Computed values

Within r²SCAN+rVV10 on rev-vdW-DF2 geometries, an ordered monolayer of the aminosilane C22H49NSi (O-H* + R-SiMe2(NMe2) → O-SiMe2R* + HNMe2, R = octadecyl) on α-quartz SiO2(0001) with 9.7 geminal silanols per nm² (remark: this kind of calculation missed its lab check) is found to have an optimal packing density among 1.95, 2.44 and 3.25 (lowest energy per molecule) of 1.95 molecules/nm².

Within one-shot HSE06 on r²SCAN+rVV10 orbitals and geometries, a slab model of the orthorhombic Pca21 HfO₂ (011) surface (free-standing, 4 cation layers) (3 adsorbed H₂O per face in a 37 Å² cell, negative face given 1 H⁺ taken from the positive face, polar direction c) (remark: not checked against measurements; some molecules are loosely bound and turn easily; sensitive to the arrangement of H) is found to have a ΔIP vs. bare film (bulk VBM reference, mean of both surfaces) of 0.05 eV.

A B atom (bonded to 3 Cl, and to O of the surface) of intact adsorbed BCl3 on clean amorphous InGaZnO₄ (surface coverage 0.86 nm⁻²) was studied in r²SCAN+rVV10 (remark: one small patch, and a learned potential made the glass; partly dissociated, with a bond stretched by over 18%; at best metastable, as a reacted form is lower), where its smallest bonded B–Cl distance equals 1.77 angstrom, its d_max(B–Cl) equals 2.07 angstrom, its B(adsorbate)-O(surface) bond distance equals 1.41 angstrom and its height z (z = 0 at the top heavy atom of the adsorbate-free surface) equals 0.2 angstrom.

Within rev-vdW-DF2, gaseous Mo(C5H5)(CF3)(CO)3 (CF3 has SMILES F[C-](F)F) (from the crystal with space group P1, 1 formula unit per primitive cell) is found to have a permanent dipole moment of 5.82 D, a lowest harmonic vibrational wavenumber of 34 cm^-1 and a mean bond length ⟨d(Mo–C)⟩ of 2.223 angstrom.